monoclinic Li4Co3Ti3Sb2O16 [Cm] / r²SCAN+rVV10 / ¹²¹Sb quadrupole coupling constant: 2.10 mm/s
rhombohedral Co3Sb4O6F6 [R3] / r²SCAN+rVV10 / ¹²¹Sb quadrupole coupling constant: 17.39 mm/s
tetragonal ThSbTe [P4/nmm] / DFT (r2SCAN) / ¹²¹Sb quadrupole coupling constant: 11.65 mm/s